TASK on r²SCAN+rVV10 geometries run on t-BaTiO3(001) (space group P4mm) between TiN(001) electrodes in short circuit, 17 cation planes thick, ending in TiO2, rock-salt TiN strained to fit the film, abrupt single-domain model (remark: not checked against measurements; the electrode is strained by up to 6.1%; carriers spilled into the film in r2SCAN+rVV10, so barriers and fields reflect a pinned band edge, not the interface) finished: electric field across the film thickness (negative when opposing the polarisation) = -0.6 MV/cm
binary-encounter-Bethe (BEB) theory on Hartree-Fock orbitals with an ωB97M-V threshold run on gaseous GeH2Ph, name: dihydrido(phenyl)germanium (remark: not checked against measurements) finished: σ_ion (total, electron impact, 50 eV) = 15.9 Å², σ_ion (total, electron impact, 70 eV) = 16.6 Å², σ_ion (total, electron impact, 100 eV) = 15.9 Å², σ_ion (total, electron impact, 200 eV) = 12.3 Å², σ_ion (total, electron impact, 500 eV) = 7.09 Å², σ_ion (total, electron impact, 1000 eV) = 4.27 Å²
r²SCAN on r²SCAN+rVV10 geometries run on amorphous Si40O40N18C10H14 cell representing SiOCN with 11 at.% H, one NO molecule, at one cell's bottleneck, in a ring of 8 Si, 1 C, 2 N and 5 O atoms, centred 2.2 Å from the nearest atom of the undisturbed glass, closest contact O to H 2.24 Å (remark: not checked against measurements; the glass is a bond-switching model; the search can miss sites where the gas takes an electron or reacts; the top is approximate, as no saddle converged) finished: ETS − E_gas for permeation (TS: highest point of the easiest path through the glass, gas: free-gas reference state) = 0.27 eV, diffusion barrier (highest point on the lowest-barrier path through the glass, relative to the lowest-energy site) = 0.38 eV
rev-vdW-DF2//r²SCAN+rVV10 run on pyridine adsorbed on 4H-SiC(0001), with one OH on each top Si atom, coverage 1.02 per nm², intact (remark: not checked against measurements; an idealized termination) finished: adsorption energy E_ads (negative = exothermic) = -0.47 eV
rev-vdW-DF2 run on NiO(EtCp) adsorbed on Ni(111) finished: net charge of the adsorbed species by Bader analysis = -0.53 e, Δφ on adsorption at 0.85 nm² per adsorbate = -1.06 eV, ω_max of the adsorbate (harmonic) = 3147 cm^-1
r²SCAN+rVV10//rev-vdW-DF2 run on reaction 5/2 RuSi(s) + [RuF5]2(g) → 9/2 Ru(s) + 5/2 SiF4(g) (remark: this method missed its lab check, putting depositions too far uphill) finished: ΔE_elec of reaction = -16.00 eV, ΔG_rxn (200 °C, each gas at 1 bar) = -16.94 eV, ΔG_rxn (300 °C, each gas at 1 bar) = -17.13 eV, ΔG_rxn (400 °C, each gas at 1 bar) = -17.31 eV
HSE06 run on wurtzite AlN co-doped with Mg (25% of cation sites) and Zr (25% of cation sites), stress-free, one quasi-random Al24Mg12Zr12N48 cell finished: longitudinal sound velocity v33^D = 7.76 km/s
a mean-field microkinetic model on optB88-vdW//rev-vdW-DF2 (worse than guessing on published processes) run on thermal ALD of NiSi on Ni/Si-terminated NiSi(111) from Ni(CH2CHCH2)Cp, then SiHCl3, then H2, doses: 10 Pa for 2 s then 100 Pa for 10 s then 100 Pa for 10 s, with 5 s purges (remark: this model missed its lab check; the model has no sink for the precursor's carbon, so any that stays limits growth; some by-products' volatility is assumed; no growth of NiSi, with solid C favoured; that may be false, as this functional puts deposition too far uphill) finished: net Ni atom uptake per ALD cycle at 100 °C = 0.00 atoms/nm², net Si atom uptake per ALD cycle at 100 °C = 0.00 atoms/nm², net Ni atom uptake per ALD cycle at 300 °C = 0.025 atoms/nm², net Si atom uptake per ALD cycle at 300 °C = 0.013 atoms/nm², net Ni atom uptake per ALD cycle at 400 °C = 0.086 atoms/nm², net Si atom uptake per ALD cycle at 400 °C = 0.042 atoms/nm²
r²SCAN+rVV10 run on HfO2 (polar orthorhombic, No. 29) doped with Ba and Nb on 3.12% and 6.25% of the cation sites respectively, stress-free, one quasi-random Hf29Nb2BaO64 cell finished: ⟨Z*⟩ of Nb = 6.17 e, ⟨Z*⟩ of Hf = 5.23 e, ⟨Z*⟩ of Ba = 2.92 e, ⟨Z*⟩ of O = -2.61 e
ωB97M-V/C-PCM//B3LYP-D4 with no outer waters run on aqueous complex formation ([Cd(H2O)7]^2+ + C3H3N2^- = [Cd(C3H3N2)(H2O)5]^+ + 2 H2O), ligand, in any protonation state: pyrazole (remark: the same calculation in ωB97M-V/SMD missed its lab check) finished: decadic logarithm of the complexation constant at 25 °C = 15.4
r²SCAN run on Ti at the symmetric (11-22)[1-100] tilt GB in Ru (hcp), 1.06 solute atoms per nm² (remark: this method missed its lab check) finished: impurity segregation energy at its preferred segregation site, relative to its preferred site in bulk ruthenium (negative if bound) = -0.28 eV
r²SCAN run on amorphous InZnO_x (In/Zn = 1/3), Zn atom (bonded to 4 O; 3.76 Å from the defect) at interstitial H (charge +1; as a hydroxyl; nearest metals Zn at 2.4 Å, Zn at 2.4 Å, Zn at 2.4 Å, In at 2.5 Å and In at 2.7 Å) (remark: not checked against measurements; a learned potential made the glass; without the cell's charged background, about 0.2 eV higher per unit of positive charge; with the core hole its sign may differ) finished: Zn 1s XPS binding energy shift (initial-state approximation) referenced to the mean of all Zn sites in the defect-free film = 0.36 eV, initial-state zinc 1s core-electron binding energy minus that of the same atom without the defect = 0.05 eV